First-principles data

With r2SCAN+rVV10, we obtain for C9H13NO3 (space group #2) a field gradient Vzz (N) of -7.24 ×10²¹ V/m², a field gradient's asymmetry (N) of 0.16, a quadrupole coupling size (N) of 3.58 MHz and a highest NQR line (N) of 2.83 MHz.
Calculations on ScPO4 (space group Cmcm) with r2SCAN yield a field gradient Vzz (Sc) of -6.00 ×10²¹ V/m², a field gradient's asymmetry (Sc) of 0.50, a quadrupole coupling size (Sc) of 31.9 MHz, a highest NQR line (Sc) of 6.66 MHz, a field gradient Vzz (P) of -1.82 ×10²¹ V/m² and a field gradient's asymmetry (P) of 0.57.
With r2SCAN, we obtain for La8RuRhIr2 (space group #10) a field gradient Vzz (Ru) of 3.99 ×10²¹ V/m², a field gradient's asymmetry (Ru) of 0.63, a quadrupole coupling size (Ru) of 44.4 MHz, a highest NQR line (Ru) of 12.5 MHz, a field gradient Vzz (Rh) of 5.32 ×10²¹ V/m² and a field gradient's asymmetry (Rh) of 0.27.
Calculations on Rb4AuI2Br (space group #10) with r2SCAN+rVV10 yield a field gradient Vzz (Br) of -1.32 ×10²¹ V/m², a field gradient's asymmetry (Br) of 0.02, a quadrupole coupling size (Br) of 9.82 MHz and a highest NQR line (Br) of 4.91 MHz.